At the r²SCAN level, triclinic V2WSiGe5 [P1] (uniaxial [010] strain of -3.6%) shows a longest distance from V to its first shell of neighbours of 2.826 Å and a mean transverse strain of 0.706 %.
At the r²SCAN level, orthorhombic Nb2VNi [Ama2] shows a longest distance from V to its first shell of neighbours of 3.045 Å.
At the r²SCAN level, orthorhombic VW3 [Immm] (-2.4% (010) biaxial strain) shows a longest distance from V to its first shell of neighbours of 2.731 Å and a strain normal to the (010) plane of 2.327 %.
According to r²SCAN, V2WO8 [Cmm2] (+0.5% biaxial strain in the (001) plane) has a longest distance from V to its first shell of neighbours of 2.003 Å and a strain normal to the (001) plane of -0.543 %.
According to r²SCAN, CaV2O6 [C2/m] (+2.4% biaxial strain in the (001) plane) has a longest distance from V to its first shell of neighbours of 1.955 Å and a strain normal to the (001) plane of -1.946 %.
At the GGA-PBEsol level, orthorhombic VCo5Ga6 [Immm] (+3% (010) biaxial strain) shows a longest distance from V to its first shell of neighbours of 2.903 Å and a strain normal to the (010) plane of -3.739 %.
According to r2SCAN+D3(BJ), monoclinic PtV2S6 [C2/m] (uniaxial [010] strain of +1%) has a longest distance from V to its first shell of neighbours of 2.473 Å and a mean transverse strain of -0.170 %.
According to r²SCAN, orthorhombic VHf2TaSi4 [Pmmm] (3 GPa) has a longest distance from V to its first shell of neighbours of 2.519 Å and a change in volume of -1.981 %.